Computed values

| formula | space group | method | remark | volume scaling exponent of the magnetic moment | K [GPa] | experiment |
|---|---|---|---|---|---|---|
| Sn₃AlBa₄ | Pmm2 | r²SCAN | - | -1.68 | 28.8 | - |
| Ba2YbCu3O7 | Pmmm | r²SCAN | - | 0.18 | 119 | bulk modulus = 155 GPa (powder, oxygen content 7-δ, high-pressure X-ray diffraction) |
| RhNiSrBa | R3m | r2SCAN+rVV10 | - | -2.89 | 20.1 | - |
| BaSc2As2 | I4/mmm | r2SCAN+rVV10 | - | 0.27 | 46.9 | - |
| CuAg₄F₅ | I4/m | r²SCAN | - | 0.05 | 77.8 | - |
| Ni₂MnTa | P4/mmm | r²SCAN | - | 1.51 | 200 | - |
| Mn₆VTi₅ | Immm | r²SCAN | - | 4.01 | 69.2 | - |
| InZr₂Sc₃ | Pmc2₁ | r²SCAN | - | -0.17 | 73.9 | - |
| RuAg₂TlBr₈ | P2/m | r2SCAN+rVV10 | - | 1.48 | 20.2 | - |
| Sn₆Fe₄Mg | I4̄2m | r²SCAN | - | 1.46 | 71.1 | - |
| CuAlOTe | P4/nmm | r²SCAN | - | 2.08 | 68.2 | - |
| ScTi2Fe3 | P4/mmm | r²SCAN | - | 1.76 | 86.5 | - |
| AlCo₇ | Fm3̄m | r²SCAN | - | 0.46 | 196 | - |
| AuBa₅P | P2₁/m | r2SCAN+rVV10 | - | -0.35 | 13.2 | - |
| Hf6FeAl2 | P-62m | r²SCAN | - | 4.35 | 116 | - |
| Ni₂Fe | I4/mmm | r²SCAN | - | 0.48 | 205 | - |
| Ni₂NbB₂ | I4/mmm | r²SCAN | - | 3.82 | 284 | - |
| MnNiAl2 | P4/mmm | r²SCAN | - | 1.38 | 125 | - |
| Tl₂Cs₄O | R3̄m | r²SCAN | - | 0.04 | 10.1 | - |
| MgTi3Ir4 | R-3m | r²SCAN | - | 2.80 | 205 | - |
| IrScSrO₆ | P312 | r²SCAN | - | 0.01 | 84.0 | - |
| MnHoSi | Pnma | r²SCAN | 4f moments left out | 0.71 | 86.4 | - |
| NbAg₂F₈ | C2/m | r2SCAN+rVV10 | - | 0.14 | 40.2 | - |
| PdCo₂ | I4/mmm | r²SCAN | - | 0.34 | 188 | - |
| PtTa | Pmma | r²SCAN | - | 1.38 | 262 | - |
| FeAl5 | Pmma | r²SCAN | - | 5.30 | 77.7 | - |
| ZnRhNiFe | F4̄3m | r²SCAN | - | 0.81 | 186 | - |
| Er2Co3Si5 | C2/c | r²SCAN | 4f moments left out | 5.32 | 153 | - |
| AlSc₅ | Cmmm | r²SCAN | - | 0.91 | 62.3 | - |
| Ba4MgSbO8 | Cmmm | r²SCAN | - | 0.18 | 94.0 | - |
| MoCr₂F₈ | C2/m | r2SCAN+U | - | 0.07 | 72.6 | - |
| Sr₄Ba₅ | I4/mmm | r²SCAN | - | 0.07 | 10.1 | - |